orthorhombic Y6BiS4 (Cmcm, no. 63)
functional: r2SCAN
plasma frequency ω_p: 2.36 eV
RMS Fermi velocity: 2.73 ×10⁵ m/s
product of electrical resistivity ρ and carrier mean free path λ: 27.6 ×10⁻¹⁶ Ω m²
min. plasma freq.: 2.15 eV
max. plasma freq.: 2.66 eV
ρ × λ (best axis): 22.8 ×10⁻¹⁶ Ω m²

cubic Ni6Pd2N (Fm-3m, no. 225)
functional: r2SCAN
Curie point temperature: 273 K
mean-field ordering temperature: 371 K
Θ_CW: 270 K
spin wave (SW) bandwidth W_SW: 1060 meV

tetragonal BiCmV2O8 (I-4m2, no. 119)
functional: r2SCAN
M_tot: 7 μB per formula unit
magnetization: 0.48 T

monoclinic C14H15NO3 (P21, no. 4)
functional: HSE06
calculated E_g: 5.03 eV

K2CuPdF6 (I4/mmm)
functional: r²SCAN+U
E_f: -2.26 eV/atom

C12H15ClN2OS (P-1)
functional: r²SCAN+rVV10
m*_DOS (electrons): 7.3 m_0
effective conduction band density of states (300 K): 4.9e+20 cm^-3
gap to the next-higher conduction band: 0.00 eV
effective hole mass: 37 m_0
hole DOS effective mass: 11 m_0
effective DOS N_v (T = 300 K): 9.4e+20 cm^-3

monoclinic Fe3Si4 (C2/m, no. 12)
functional: r2SCAN
mean Bader atomic volume of iron: 11.4 Å³
mean Bader atomic volume of silicon: 14.4 Å³

trigonal Hf2(CN2)N2 (P-3m1, no. 164)
functional: r2SCAN
energy spacing of the two uppermost valence bands: 0.63 eV

monoclinic C3H5CuIN3S (P21/c, no. 14)
functional: r²SCAN+rVV10
CBM effective mass: 3.50 m_0

HfRuIr6 (P4/mmm)
functional: r2SCAN
bare intraband plasma frequency ħω_p: 5.67 eV
−ε_1/ε_2 at 633 nm: 0.21
solar absorptance of an opaque sample: 30 %
luminous transmittance of a 10 nm thick film: 11 %
hyperbolic bandwidth: 0.00 eV
⟨ε_2^inter⟩ (800–2500 nm): 70

hexagonal FrCaI3 (P63/mmc, no. 194)
functional: r²SCAN + spin-orbit coupling
energy separation of the spin-split valence bands: 0.00 meV
valence-band spin-splitting constant: 0.00 eV Å
energy separation of the spin-split conduction bands: 0.00 meV
k-linear conduction-band spin-splitting coefficient: 0.00 eV Å

rhombohedral YScCr2O6 (R3, no. 146)
functional: r²SCAN+U
mean Bader atomic volume of yttrium: 12.3 Å³
mean Bader atomic volume of scandium: 8.8 Å³
mean Bader atomic volume of chromium: 7.7 Å³
mean Bader atomic volume of oxygen: 12.2 Å³

tetragonal YZr2Ir3 (P4/mmm, no. 123)
functional: r2SCAN
total magnetic moment per atom: 0.00 Bohr magnetons per atom

tetragonal Cs3CuCl5 (I422, no. 97)
functional: r²SCAN+U+rVV10
principal EFG component V_zz at the Cu site: -21.0 ×10²¹ V/m²
EFG asymmetry (Cu): 0.02
magnitude of the Cu quadrupole coupling constant: 111 MHz
highest Cu NQR frequency: 55.7 MHz

SrMg2ReN4 (Pmn21)
functional: r²SCAN shifted to the HSE06 gap
real part of the refractive index for E ∥ a at 589 nm: 1.91
b-axis refractive index at 589 nm: 2.23
refractive index n_c at 589 nm: 2.30

Cr5Si3 (I4/mcm)
functional: r2SCAN
lightness (L*): 78
a*: 1
b*: 3
CIE 1976 a,b chroma: 3